Simulation summary

Task: estimate the r2SCAN result for cubic Ta2WMn (#225).
Answer: reflection dip wavelength λ_dip 630 nm and reflectivity at the dip 51 %

Q: What does r2SCAN give for triclinic Cu3Au6Zn2 (#2)?
A: The ωp is 7.76 eV, the vF,rms is 11.5 ×10⁵ m/s, the bulk resistivity × electron mean free path is 9.60 ×10⁻¹⁶ Ω m², the minimum plasma frequency is 7.44 eV, the largest intraband plasma frequency is 8.29 eV and the ρ × λ (best axis) is 8.42 ×10⁻¹⁶ Ω m².

Task: estimate the r2SCAN result for triclinic FrAm(SO4)2 (#2).
Answer: electron effective mass for density of states calculations 18 mₑ, effective DOS Nc (T = 300 K) 1.8e+21 cm⁻³, gap to the next-higher conduction band in the same spin channel 3.39 eV, ΔE from CBM to opposite-spin CBM 2.56 eV, mh* 9.8 mₑ and density-of-states mass md* for holes 5.7 mₑ

Q: What does r2SCAN+rVV10 give for C18H12F3NO3 (P-1)?
A: The energy above the convex hull is 267 meV per atom, the cohesive energy of the solid is 5.29 eV/atom and the density ρ is 1.59 g/cc.

Task: estimate the r2SCAN result for orthorhombic ZrZnAl (#74).
Answer: net spin moment 0.0 μ_B/atom

Q: What does HSE06 give for monoclinic C5H5Ag2Cl2NS (#14)?
A: The computed min. direct gap is 2.78 eV and the computed band gap with SOC is 2.75 eV.

Task: estimate the r2SCAN result for monoclinic Ti2CoSi2 (#12).
Answer: logarithmic derivative of the magnetic moment with respect to volume 4.33 and K 166 GPa

Q: What does r2SCAN give for Sr2PtAg (P21/m)?
A: The ωp is 3.57 eV, the vF,rms is 6.03 ×10⁵ m/s, the bulk resistivity × electron mean free path is 25.1 ×10⁻¹⁶ Ω m², the minimum plasma frequency is 2.93 eV, the largest intraband plasma frequency is 4.13 eV and the ρ × λ (best axis) is 19.5 ×10⁻¹⁶ Ω m².